| compound | symmetry | case | functional | remark | result |
|---|---|---|---|---|---|
| In2Al | Fddd | neutral Al interstitial, 36-atom cell | DFT (PBEsol) | - | density of states within about 0.4 eV of the Fermi level 0.431 states/eV per atom |
| C4HfV3 | R-3m, rhombohedral | neutral Hf-on-vanadium antisite (Hf_V) (site 2 of 2), 32-atom supercell | DFT (r2SCAN) | - | mean outward shift of the defect site's first shell of neighbours 0.086 Å; largest shift of a host atom 0.086 Å |
| AgPt5 | P4/mmm, tetragonal | - | MS0 | - | density of states within about 0.4 eV of the Fermi level 1.198 states/eV per atom |
| AsGeSbZn | I212121, orthorhombic | - | DFT (LDA) | - | volume 25 Å³ per atom |
| GaGe3Ni4Y2 | P-4m2, tetragonal | - | DFT (r2SCAN) | - | lattice constant a 4.026 Å; lattice constant c 9.718 Å; density 7.381 g/cm³; mean distance to the nearest neighbour 2.497 Å; mean distance from Ga to its 4 nearest neighbours 2.384 Å |
| SbTi3 (101) | I4/mcm, tetragonal | thickness t = 7.0 Å | DFT (r2SCAN) | - | work function 3.6 eV |
| hP16-B3W | - | neutral vacant W site (Va_W) (site 1 of 2), supercell size: 48 atoms, chemical potential limit: B-rich | DFT (PBEsol) | - | formation energy 4.6 eV |
| Ir4Mg | - | slab model of the (110) surface, ~13 Å thick ({210} of the parent cubic lattice), outermost Ir replaced by Pt | DFT (r2SCAN) | - | density of states within about 0.2 eV of the Fermi level 0.920 states/eV per atom |
| CCrN5Nb5 | Pm, monoclinic | Bi atom occupying a Nb lattice site (Bi_Nb) (site 5 of 5), substitution level 1/10 | MACE-MPA-0 (machine-learned potential) | not the ground state | substitution energy 4.9 eV |
| AlMgRhZr | F-43m, cubic | Cd atom occupying an Al lattice site (Cd_Al), substitution level 1/8 | MS1 | doubtful: it includes the strain energy of another functional's geometry | substitution energy 1.2 eV |
| Ta5Nb3C8 | P4/mmm | Hf substituting for Ta (site 2 of 2), 1 in 10 | r2SCAN+SOC | - | substitution energy -0.9 eV |
| Al3As8Ga4In | Pm, monoclinic | Sn atom occupying an Al lattice site (Sn_Al) (site 1 of 3), substitution level 1/6 | DFT (PBEsol) | - | computed widest gap near the Fermi level 0.410 eV; computed gap between filled and empty levels 0.000 eV |